First-principles data

Fe5Sn [C2/m], (100) surface, 14.3 Å film by r2SCAN -> work function φ 3.93 eV
intermetallic VPdAu (110) surface [I4mm], 13.6 Å film by r2SCAN -> work function φ 4.37 eV
Ca2Ni2Ge (calcium nickel germanide), (100) slab, about 9 Å thick (on the ordered crystal's own axes), with Sr for the outermost Ca by PBEsol -> work function φ 2.43 eV
HfV2P (hafnium vanadium phosphide) [Cmcm], (110) surface plane, 12.6 Å film by r2SCAN -> work function φ 3.84 eV
SnPtGe (tin platinum germanide) [F-43m], (110) surface plane, 11.0 Å film by HISS -> work function φ 4.78 eV
intermetallic ZrIrPtZn (100) surface [I-4m2], 6.1 Å film by r2SCAN -> work function φ 4.35 eV
BaPdSn3 [I4mm], (100) surface, 4.9 Å film by HSE06 -> work function φ 3.83 eV
intermetallic ZrAuIn (110) surface [F-43m], 15.9 Å film by PBEsol -> work function φ 4.12 eV